- amorphous Ga-Zn oxide (Ga:Zn = 2:1), Ga atom (neighbours O at 1.80, 1.87, 1.88 and 1.88 Å; nearest metal Ga at 2.87 Å; 2.11 Å from the defect) at an O vacancy (charge +2; the missing O was bonded to 2 Ga and 2 Zn; nearest metals Ga at 2.1 Å, Zn at 2.2 Å, Ga at 2.4 Å, Ga at 3.5 Å and Zn at 3.5 Å): r2SCAN ΔSCF (remark: not checked against measurements; a learned potential made the glass; includes a lasting rearrangement of the glass; without the cell's charged background, about 0.2 eV higher per unit of positive charge) Ga 2p core-level shift (CLS) from the mean Ga binding energy in the pristine film 0.45 eV
- splitting of surface-bound TaBr₅ into adsorbed TaBr₄ and one bromine adatom on the silicon-terminated (101̄2) face of TaSi₂ precovered with 7.9 chlorine atoms per square nanometer, 1.53 nm² cell: harmonic transition-state theory on optB88-vdW//rev-vdW-DF2 (remark: the same calculation in rev-vdW-DF2 missed its lab check on clean surfaces' barriers; the surface itself rearranges; counts from the reactant's rearranged layer; the top may be too high, as its layer is in a higher form than the reactant's; may include a further rebuilding of the surface; may be too fast, as any rise to the separated fragments isn't counted) common logarithm of the reaction probability per surface collision from the gas phase at 300 °C, layer blocking not included -9.0
- WS₂ (P6₃/mmc, no. 194), 2H polytype, in tension along [2-1-10], other stresses relaxed: r2SCAN+rVV10 (remark: the structure may change to another form before the highest stress) volume change at 17.2% tensile strain 5.5 %, volume change at 17.5% tensile strain 5.0 %, volume change at 17.8% tensile strain 5.4 %, volume change at 18.1% tensile strain 5.5 %, volume change at 18.8% tensile strain 5.7 %, volume change at 19.4% tensile strain 5.7 %
- splitting of CH₂NH₂* into CH₂* and NH₂* on the Ni₂Al₃(101̄1) surface with aluminum as the outermost layer: rev-vdW-DF2 (remark: not checked against measurements) surface reaction energy ΔE, each adsorbate in its own cell -1.09 eV
- low-cristobalite SiO₂(101) (single-silanol coverage: 4.9 nm⁻²), band of the Si-O stretch of OH bonded to Ru and Si (one mode per cell) at the reacting site before the step O-Ru(EtCp)* + N2H4 → O-Ru(NHNH2)* + EtCpH (earlier: Ru(EtCp)(dmpd) binds at O-H and loses dmpd as Hdmpd; dmpd = 2,4-dimethylpentadienyl), 1.6 nm² cell: rev-vdW-DF2 (remark: such values missed their lab check in r2SCAN+rVV10) wave number (harmonic) 830 1/cm
- the aqueous cleavage of the Zr-O bond of Zr(OH)3-OZr(OH)3 (a cluster model of ZrO2) by NH2OH (by its O), 3 further explicit waters, etchant at 1 mol/L, a path on which the metal first binds the new group: r2SCAN-D4/SMD//B3LYP-D4 (remark: this method missed its lab check; in ωB97M-V/SMD it lies below a neighboring minimum, so is no barrier from that side; includes the metal's uptake of water; the metal may hold too few waters; forms with a further bridge, which can be much lower, were left out) Gibbs free energy of the first transition state (Zr-O bond formation and H transfer) relative to the separated reactants at 25 °C -54.3 kJ mol⁻¹
- amorphous Ga-Zn oxide (Ga:Zn = 1:5), O atom (neighbours Ga at 1.86 Å (which has 4 O), Zn at 1.96 Å (4 O), Zn at 2.04 Å (4 O), Zn at 2.05 Å (2 O); 2.43 Å from the defect) at an O vacancy with one H 2.6 Å away (charge -1; as H on metal; the missing O was bonded to 1 Ga and 2 Zn; the metals nearest to the vacant site are Zn at 1.4 Å, Zn at 1.5 Å, Zn at 1.8 Å, Ga at 2.5 Å and Zn at 2.9 Å): LAK on r2SCAN geometries (remark: such values missed their lab check; a learned potential made the glass; it may ionize in a larger cell; metals trap two of the electrons, and in HSE06 such forms are almost never as stable as charge +1) ¹⁷O quadrupolar coupling constant C_Q -2.52 MHz, quadrupole asymmetry parameter η 0.36
- (100)-oriented LiF surface, ligand transfer F* + HI → I* + HF, which hands I to a top Li atom (originally bonded to 5 F), 1.18 nm² cell: r2SCAN+rVV10 (remark: this method missed its lab check on barriers; no saddle was found; the ligand ends on another atom) energy barrier from the adsorbed state 0.74 eV
- thermal ALD of Ir on Ir(211) from Ir(MeCp)(chd), then N2H4, doses: 10 Pa for 2 s then 100 Pa for 10 s, with 5 s purges, chd: 1,3-cyclohexadiene: a mean-field microkinetic model on rev-vdW-DF2 (worse than guessing on published processes) (remark: this model missed its lab check; every site acts as a step edge in the model; the precursor already loosens a ligand as it lands; the model has no sink for the precursor's carbon, so any that stays limits growth; by-products leave only because the model's crowding weakens their binding; self-limited growth, with solid C favoured; not yet steady; growth that counts as self-limited may still rise with the dose) net areal density of Ir atoms added per cycle at 200 °C 0.59 atoms/nm²
- 3C-SiC (F4̄3m, no. 216), Au dopant on a Si site, 3C polytype, charge +1, spin 1, about C1 symmetry: PBEsol on HSE06 geometries (remark: the ground state is unsure) total net spin on gold atoms 0.34 electrons, total net spin on carbon atoms 1.41 electrons, total net spin on silicon atoms 0.24 electrons
- exchange reaction GaH₂F(g) + SiH₄(g) → GaH₃(g) + SiH₃F(g): PW6B95-D3(BJ)//ωB97X-D3(BJ) (remark: not checked against measurements) singlet TS enthalpy relative to isolated reactants (T = 298 K) 16.6 kJ mol⁻¹
- β-Si₃N₄(0001) slab terminated by 6.0 NH₂ and 6.0 NH per square nanometer of surface, N atom (in C7H13HfN2; bonded to 2 C and Hf; accepting an H bond from N) of the adsorbed product of the step N-Hf(C5H5)(NMe2)2* + NH3 → N-Hf(C5H5)(NH2)(NMe2)* + HNMe2 (earlier: HfCp(NMe2)3 binds at N-H and loses NMe2 as HNMe2), coverage 0.67 per nm²: HSE06 ΔSCF on r2SCAN+rVV10 geometries (remark: not checked against measurements; the product may have lower forms) N 1s CLS referenced to N bonded to 2 C and Hf in free CpHf(NMe2)3, average of 3 like atoms -1.03 eV
- near-interface Ge vacancy in SiO₂/Si₀.₅Ge₀.₅(001) (Si₀.₅Ge₀.₅ pseudomorphic to Si), 4.9 Å into the Si0.5Ge0.5 from interface 2, at a site bonded to 2 Ge + 2 Si: HISS (remark: one site in one model; a nearby site is lower; a lower state of another sort isn't counted; the defect moves or rebonds away from this site; not converged with the cell's size; the same calculation in HSE06 missed its lab check) thermodynamic charge transition level ε(-1/-2) referenced to the Si₀.₅Ge₀.₅ valence band maximum 0.61 eV
- amorphous oxide of In and Ga in the atomic ratio 3:1, O atom (bonded to 3 In at 2.05 to 2.18 Å), defect-free, quenched sample 8: r2SCAN with semicore states (remark: such values missed their lab check; a learned potential made the glass) ¹⁷O quadrupolar coupling constant C_Q 5.39 MHz
- orthorhombic Sb2Se3 (Pnma), vanadium (V, which isn't a vacancy) on Sb's site, on the 4c site with 5 Se neighbours at a mean 2.84 Å: DD-RSH-CAM (remark: this method missed its lab check) most positive thermodynamically stable charge state 0.00 e, lower limit of the stable charge states -1 e
- orthorhombic Hf0.5Zr0.5O2 between TiN(111) electrodes, Zr atom (bonded to 3 N at 2.21 to 2.26 Å and 1 O at 2.35 Å; 0.2 Å from the defect's centre; in the electrode's outer plane that the polarization points towards) at a Ti vacancy (in the electrode's outer plane that the polarization points towards) in a stack: r2SCAN meta-GGA (remark: one small model of the interface; atoms move off their sites; the stack's own moments are left out) Bader atomic charge Q_B(Zr) in the electronic ground state 1.23 e
- IrAl (Pm3̄m, no. 221), vacancy-mediated Na diffusion, on Al's site, paired with a vacancy of Al: r2SCAN meta-GGA QTAIM (Bader) net atomic charge of Na at the saddle point 0.76 e, μ(Na) at the transition state 0 μ_B, transition-state relaxation volume 2.9 Å^3, minimum Na-Ir distance at the transition state 2.65 Å, minimum Na-Al distance at the transition state 2.95 Å
- reaction Ru(EtCp)(dmpd)(g) + 38/3 O3(g) → Ru(s) + 14 CO2(g) + 10 H2O(g), dmpd: 2,4-dimethylpentadienyl: optB88-vdW//rev-vdW-DF2 (remark: this method missed its lab check, putting depositions too far uphill) ΔE_rxn (electronic) -95.78 eV, Gibbs free energy of reaction at 200 °C and 1 bar partial pressure of each gas -102.21 eV, Gibbs free energy of reaction at 300 °C and 1 bar partial pressure of each gas -103.66 eV, Gibbs free energy of reaction at 400 °C and 1 bar partial pressure of each gas -105.08 eV
- elementary step Rh(acac)2* → Rh(CH₃C(O)CHC(CH₂)O)(acac)* + H* over Rh(100), acac: acetylacetonate: r2SCAN+rVV10//rev-vdW-DF2 (remark: the same calculation in rev-vdW-DF2 missed its lab check) reaction barrier measured from the adsorbed reactant 0.32 eV
- zb-GaN:Ca,Ge with Ca on 4.17% and Ge on 4.17% of cation sites, stress-free, one quasi-random Ga44Ca2Ge2N48 cell: DFT (PBEsol) (remark: not checked against measurements) a 4.525 Å
- amorphous Ta2O5, reaction Ta-O + HCl → Ta-Cl + H-O of one molecule with one Ta-O bond, at one 1.93 Å bond picked as typical, with the attacked Ta bonded to 5 O, and the leaving O to 2 Ta at an angle of 135° to the bond: r2SCAN+rVV10 (remark: this method missed its lab check on reaction energies; a learned potential made the glass; other bonds change too; the search is unsure in glasses with a metal; the molecule falls apart with no barrier; the attacked bond doesn't fully break) product-state energy with the free molecule plus empty glass as the zero of energy (negative = more stable) 1.22 eV
- interstitial H near the interface of HfO₂/SiO₂ on Si(110), 3.4 Å into the Si from interface 1, the upper (110) face of Si against SiO2, bonded to 2 Si at charge +1, bonded to 1 Si at charge -1: HISS (remark: one site in one model; a metastable level in HSE06; its depth differs with its charge; the same calculation in HSE06 missed its lab check) thermodynamic transition level ε(0/-1) relative to the Si valence band maximum 1.18 eV
- loss of one H atom from adsorbed SiH₄ to the Mo(110) surface, leaving SiH₃* and H*, at a N(CH₃)₂ precoverage of 2.7 per nm², 1.12 nm² cell: optB88-vdW//rev-vdW-DF2 (remark: the same calculation in rev-vdW-DF2 missed its lab check on clean surfaces' barriers) reverse activation energy relative to the separately adsorbed products 0.43 eV, TS energy vs. gas-phase reactant -2.34 eV
- Cl-terminated Si₀.₅Ge₀.₅(100)-(2×1) (one Cl per dimer atom), recoil ejection of GeCl from the surface, kick along the outward normal to the group GeCl as a whole, which has 3 Ge-Si bonds to the surface and whose Ge lies 2.09 Å below the highest atom, 1.22 nm² cell at 0 K, one trajectory after a recoil of 7.903 eV: r2SCAN molecular dynamics restoring force on GeCl at 163.48 fs 0.77 eV/Å, restoring force on GeCl at 211.18 fs 0.48 eV/Å